- RuFe2Ni [P4/mmm]: GGA-PBE V/N 12 Å3/atom
- HfNi2Si2 [I4/mmm], -1% biaxial strain in the (001) plane: r²SCAN V/N 13 Å3/atom